HF on a fluorinated β-Ga₂O₃(010) slab with 2.9 terminal and 8.7 bridging F per square nanometre (coverage 0.73 per nm², intact) was studied in r²SCAN+rVV10 (remark: the surface is metastable, as it has a lower form), where its shortest adsorbate–surface F–Ga distance equals 1.95 Å, its closest H···F hydrogen-bonding contact from adsorbate F-H to the acceptor F equals 1.29 Å and its largest change in fluorine-hydrogen bond length on adsorption equals 0.119 Å.
Within rev-vdW-DF2, the band of the rock of GeH3 bonded to Ge (2 modes per cell) at the reacting site before the step GeH3* → GeH* + H2(g) (at two bonded surface atoms (Ge-GeH3 and Ge-H)) on otherwise H-saturated Si(110) surface (1.3 nm² cell) (remark: not checked against measurements) is found to have an infrared intensity per cell for polarization perpendicular to the surface of 1.7 km/mol.
An H atom (of a hydroxyl; nearest O at 0.982 and 1.92 Å; its O has Zn at 2.02 Å (which has 4 O), In at 2.09 Å (5 O)) at interstitial H (charge -1; as a hydroxyl; nearest metals Zn at 2.4 Å, In at 2.6 Å, In at 2.6 Å, In at 2.9 Å and Zn at 3.2 Å) in a-InGaZnO₄ (low density, 4.75 g/cc) was studied in HSE06 on r²SCAN geometries (remark: such values missed their lab check, which had only other elements; a learned potential made the glass; it may ionize in a larger cell; metals trap two of the electrons, and in HSE06 such forms are almost never as stable as charge +1), where its ²H quadrupole coupling constant C_Q equals 0.243 MHz and its asymmetry parameter of the nuclear quadrupole interaction equals 0.04.
Alᵢ in Al1 Ru1 (Pm3̄m) (Al-Al dumbbell on Al's site, oriented about ⟨110⟩) was studied in PBEsol + dilute-defect thermodynamics (remark: not checked against measurements; uses lower magnetic states in which it wasn't relaxed), where its Arrhenius formation energy at 300 °C at exact stoichiometry equals 5.56 eV, its effective formation energy at 300 °C with 0.2 at.% excess Al equals 4.98 eV and its effective formation energy at 300 °C with 0.2 at.% excess Ru equals 6.13 eV.
gaseous W(CO)2(N2) (name: dicarbonyl(dinitrogen)tungsten) was studied in ωB97M-V//ωB97X-D3(BJ), where its S–T gap E_triplet − E_singlet (without ZPVE) equals 0.33 eV.
Within r²SCAN+rVV10, WCl6 adsorbed on hydroxylated monoclinic HfO2(-111), with 2.3 terminal OH and 2.3 bridging OH per nm² (coverage 0.76 per nm², reacted: split into WCl5 (on Hf and O) and Cl (on Hf), 1 W-Cl bond opened) (remark: not checked against measurements; other products may be lower) is found to have an energy change on reactive adsorption of the gas-phase molecule (negative if exothermic) of -3.24 eV.
the gas-phase dissociation WOCl4(OMe2) → WOCl4 + Me2O was studied in PBE0-D3(BJ)//ωB97X-D3(BJ) (remark: not checked against measurements), where its BDE(0 K) equals 0.65 eV.
a free-standing (111) slab of polar orthorhombic (Pca21) Hf₀.₅Zr₀.₅O₂ with 5 cation layers (polar axis c, Hf and Zr in alternate planes, with 4 × (O replaced by NH) on each face per 45 Å² cell) was studied in r²SCAN+rVV10 (remark: not checked against measurements), where its interplanar spacing of cation planes 1 and 2, indexed from the surface the polarization points toward equals 2.901 Å, its interplanar spacing of cation planes 2 and 3, indexed from the surface the polarization points toward equals 2.963 Å, its interplanar spacing of cation planes 3 and 4, indexed from the surface the polarization points toward equals 2.972 Å and its interplanar spacing of cation planes 4 and 5, indexed from the surface the polarization points toward equals 2.915 Å.
a (101) superlattice of rutile TiO2 and SiO2 (1 and 1 cation planes in turn, stress-free, space group P21, the ideal rutile cell's axes) was studied in DFT-LDA (remark: the same calculation in PBEsol on the r2SCAN+rVV10 structure missed its lab check), where its ion-clamped dielectric constant in the a direction equals 5.54, its high-frequency relative permittivity ε_∞ in the b direction equals 5.53 and its electronic (ion-clamped) permittivity along c equals 6.26.
Within TASK, a C dangling-bond trap with three Si back-bonds near the nitridated SiO₂/4H-SiC interface on the polar faces (1.0 Å into the 4H-SiC from interface 2, the C face, (000-1), of 4H-SiC against nitrided SiO2) (remark: one site in one model; the same calculation in HSE06 failed its lab check) is found to have a Fermi level above the 4H-SiC VBM at which charge states 0 and -1 have equal formation energy of 1.33 eV.
The reaction Zr* + CO(g) → Zr(CO)* at a top Zr atom (originally bonded to already come out onto the surface, 6.4 Å from its site, and has 6 F) on F-covered monoclinic ZrO₂(1̄11), 18.0 F atoms/nm² (in a rebuilt form of the surface, 1.33 nm² cell) was studied in ωB97M-V//r²SCAN+rVV10 (remark: not checked against measurements; a state may be metastable; the surface has many rebuilt forms, and lower ones may exist; the surface is metastable, as it has a lower form), where its ΔE_rxn for the ligand-uptake step equals -0.57 eV.
CH3 adsorbed on Al-terminated Al3Ta(110) was studied in r²SCAN+rVV10//rev-vdW-DF2 (remark: the same calculation in rev-vdW-DF2 missed its lab check), where its E_ads (negative if bound) equals -1.94 eV and its formation energy referenced to gas-phase CH₄ and H₂ equals 0.41 eV.
Within a collision-limit estimate on PBE0-D3(BJ), the gas-phase reaction Ba(Me-amd)2 → Ba(Me-amd) + Me-amd (Me-amd: N,N'-dimethylacetamidinato) (remark: not checked against measurements) is found to have an upper bound on log10(k∞/s⁻¹) at 200 °C of -20.1, an upper bound on log10(k∞/s⁻¹) at 300 °C of -13.2 and an upper bound on log10(k∞/s⁻¹) at 400 °C of -8.3.
Within r²SCAN-D4//ωB97X-D3(BJ), the gas-phase reaction HfCl4 + Si(NH2)(OSiH3)3 → Hf(NHSi(OSiH3)3)Cl3 + HCl (second reactant: a molecular model of an amino group on oxide; surface modeled: silicon oxynitride) (remark: not checked against measurements; the pair has a much lower bound form, so the molecule may stay on the site instead; the new group bends back onto the metal, which a surface may not allow) is found to have a molar reaction enthalpy Δ_rH at T = 298 K of 34.8 kJ/mol.
an isolated ruthenium adatom on the (110) surface of molybdenum subjected to 3% tensile biaxial strain was studied in transition-state theory on r²SCAN+rVV10 (remark: not checked against measurements), where its hopping rate per path in the easiest direction at 25 °C equals 2.9 s⁻¹, its hopping rate per path in the easiest direction at 100 °C equals 660 s⁻¹, its hopping rate per path in the easiest direction at 250 °C equals 330000 s⁻¹ and its hopping rate per path in the easiest direction at 400 °C equals 1e+07 s⁻¹.
a single Sb-for-Ni substitution 1.7 Å under the mixed Ni–Si termination of NiSi(111) (axes b < a < c, Sb relaxes off the site) was studied in BEEF-vdW on rescaled rev-vdW-DF2 geometries (remark: the same calculation in rev-vdW-DF2 missed its lab check on pure metals; a host atom moved far off its site; metastable, as the impurity lies over 1 eV lower away from the site; reference state: metastable, as a structure with a displaced host atom lies over 1 eV lower), where its solute segregation energy (zero at the corresponding site 4.0 Å deep, negative where this site is more stable) equals -1.37 eV.
Ptᵢ in alpha-quartz SiO₂ (net spin 1 μB at charge -1 and 0 μB at charge -2, in a metastable form at charge -2) was studied in HSE06 hybrid DFT (remark: one charge is never the lowest (negative U)), where its mass-weighted atomic displacement between the relaxed -1 and -2 charge states equals 5.95 amu^½ Å and its max. atomic displacement, -1/-2 equals 0.33 Å.
Within transition-state theory on rev-vdW-DF2//r²SCAN+rVV10, the etch step *Ti + *OH + HBr(g) → *Ti-Br + H2O(g) (HBr turning OH into H2O; once the site has reacted with 1 HBr) on anatase TiO₂ (101) surface without adsorbates (1.16 nm² cell) (remark: not checked against measurements; the barrier may be largely the molecule's release from another site; the products lie above the transition state) is found to have a log10 reaction rate (s⁻¹ per free site, from gas, 1 Torr, 250 °C) of 3.7, a log10 reaction rate (s⁻¹ per free site, from gas, 1 Torr, 600 °C) of 3.4, a log base 10 of the per-second reaction rate constant of the adsorbed species at 25 °C of 3.8, a log base 10 of the per-second reaction rate constant of the adsorbed species at 250 °C of 7.8 and a log base 10 of the per-second reaction rate constant of the adsorbed species at 600 °C of 9.9.
gaseous Zn(OtBu) (name: (tert-butoxo)zinc) was studied in binary-encounter-Bethe (BEB) theory on Hartree-Fock orbitals with an ωB97M-V threshold (remark: not checked against measurements), where its total ionisation cross section σ_ion for 70 eV electrons equals 14.9 Å², its total ionisation cross section σ_ion for 100 eV electrons equals 14.7 Å², its total ionisation cross section σ_ion for 200 eV electrons equals 12.1 Å², its total ionisation cross section σ_ion for 500 eV electrons equals 7.47 Å² and its total ionisation cross section σ_ion for 1000 eV electrons equals 4.66 Å².
Nᵢ in Mo5 Si3 (I4/mcm) was studied in DFT (PBEsol) (remark: not checked against measurements), where its relative formation energy of N (most stable site = 0) under extreme Mo-rich conditions, at which a native defect forms at no energy cost equals 0.26 eV, its relative formation energy of N (most stable site = 0) under extreme Si-rich conditions, at which a native defect forms at no energy cost equals 0.09 eV and its formation energy above that of the most favorable N site, for chemical potentials at the middle of their allowed range equals 0.00 eV.
The reaction [C2H5O]* + HfCp(NMe2)3 → NMe2* + [C2H5O]Hf(C5H5)(NMe2)2 (HfCp(NMe2)3 = (cyclopentadienyl)tris(dimethylamido)hafnium) at a full inhibitor layer of ethanol (bound by EtOH → C2H5O* + ½ H2; 4.7 per nm²) on pristine Cu(111) (1.48 nm² cell) was studied in rev-vdW-DF2//r²SCAN+rVV10 (remark: not checked against measurements), where its reaction energy to the adsorbed products, relative to the separated reactants equals 0.15 eV.
zinc- and zirconium-codoped wurtzite AlN, with 8.33% and 8.33% of cation sites occupied, respectively ((0001) film at -3% biaxial strain, one quasi-random Al40Zn4Zr4N48 cell) was studied in r²SCAN+rVV10, where its mass per unit volume equals 3.942 g cm⁻³, its effective IR-active phonon frequency for E ⊥ c equals 661 cm-1 and its effective polar phonon frequency along c equals 572 cm-1.
A Si atom (bonded to 1 O at 1.68 Å and 3 Si at 2.38 to 2.59 Å; 1.4 Å from the defect's centre; 0.4 Å into the Si0.75Ge0.25 from the interface) at an O vacancy (charge 0; 0.7 Å into the amorphous SiO2 from the interface) in a stack of SiO₂ on the (001) surface of Si₀.₇₅Ge₀.₂₅ constrained in plane to the silicon lattice was studied in r²SCAN ΔSCF on HSE06 geometries (remark: atoms' shifts narrowly missed their lab check; one small model of the interface; the alloy is an ordered stand-in; the frozen core made Si's shifts 12% too large in test molecules), where its Si 2p core-level shift (CLS) referenced to the same atom in the defect-free cell equals -0.49 eV.
Within r²SCAN+rVV10 on rescaled rev-vdW-DF2 geometries, Mo in place of one Ru atom 2.3 Å below the stepped Ru(10-15) surface (remark: the same calculation in rev-vdW-DF2 missed its lab check on pure metals) is found to have a substitution energy of Mo for Ru relative to bulk Mo and bulk Ru of -0.59 eV and a solute segregation energy (zero at the corresponding site 3.9 Å deep, negative where this site is more stable) of -0.25 eV.
the metathesis reaction GaF₃ + Al(CH₃)₂Cl → GaClF₂ + Al(CH₃)₂F in the gas phase was studied in ωB97M-V//ωB97X-D3(BJ) (remark: not checked against measurements), where its molar reaction enthalpy Δ_rH at T = 298 K equals -57.8 kJ/mol, its Gibbs free energy change for the reaction at 100 °C and 1 bar equals -62.0 kJ/mol, its Gibbs free energy change for the reaction at 200 °C and 1 bar equals -63.1 kJ/mol, its Gibbs free energy change for the reaction at 300 °C and 1 bar equals -64.2 kJ/mol and its Gibbs free energy change for the reaction at 400 °C and 1 bar equals -65.4 kJ/mol.
Within r2SCAN meta-GGA, fcc Rh(110) roughened by a half-monolayer strip of its own atoms between two straight steps (steps about 15.2 Å apart, 82 Å² surface cell) (remark: not checked against measurements) is found to have a share of surface-reflected electrons that conserve k∥ of 0.46 and a fraction of electrons reflected into a different band of 0.37.
Within ωB97M(2)//PBE0-D3(BJ), the gas-phase reaction Zr(SiMe3)(NMe2)3 → Zr(NMe2)3 + SiMe3 (remark: not checked against measurements) is found to have a bond-breaking enthalpy at 298 K of 267.5 kJ/mol.
the metathesis reaction SiF₄ + BH₃ → SiHF₃ + BH₂F in the gas phase was studied in transition-state theory with Eckart tunneling on ωB97M-V//ωB97X-D3(BJ) (remark: not checked against measurements), where its log10(k_∞/cm³ molecule⁻¹ s⁻¹) at 100 °C equals -21.5, its log10(k_∞/cm³ molecule⁻¹ s⁻¹) at 200 °C equals -19.6, its log10(k_∞/cm³ molecule⁻¹ s⁻¹) at 300 °C equals -18.4 and its log10(k_∞/cm³ molecule⁻¹ s⁻¹) at 400 °C equals -17.5.
the gas-phase DEA reaction SiHClBr + e⁻ → SiHCl + Br⁻ was studied in B2GP-PLYP-D3(BJ)//ωB97X-D3(BJ) (remark: not checked against measurements), where its 0 K thermochemical limit for the reaction equals -0.54 eV.
Within vdW-DF2, H2 adsorbed on bare TiN(100) (coverage 0.86 per nm², intact) (remark: the same calculation in r2SCAN+rVV10 missed its lab check) is found to have an adsorption energy E_ads (negative = exothermic) of -0.09 eV.
Within harmonic transition-state theory on RPBE//rev-vdW-DF2, Ti(CH₃)Cl* decomposition to TiCl* + CH₃* on an Al-terminated γ-TiAl(110) slab is found to have a lg(k_rev/s⁻¹) at 300 °C, site-normalised, unit coverages of 8.1.
OH⁻-induced rupture of the Si–Si bond in the model SiGe cluster SiH₂(OH)-Si(SiH₃)₂GeH₃ in water (3 further explicit waters, etchant at 1 mol/L, associative path) was studied in ωB97M-V/SMD//B3LYP-D4 (remark: this method missed its lab check), where its Gibbs energy of activation at 25 °C taken as the largest increase from the reactants or any preceding minimum equals 55.4 kJ/mol, its log10 of the reaction rate per bond in 1/s from the Eyring equation at 25 °C with 1 M etchant equals 3.1 and its base-10 logarithm of the second-order rate constant per bond in L/(mol·s) from the Eyring equation at 25 °C and infinite dilution equals 5.4.